First-principles data

formula  case  method  remark  newly formed N-Hf bond length in the product [Å]
amorphous HfO₂ surface with 6.7 F atoms per nm²  reaction F* + Hf(NEtMe)4 → NEtMe* + HfF(NEtMe)3 (Hf(NEtMe)4 = tetrakis(ethylmethylamido)hafnium), 1.19 nm² periodic slab model  r²SCAN+rVV10  one patch of a glass that a learned potential made; the slab has a lower form  2.01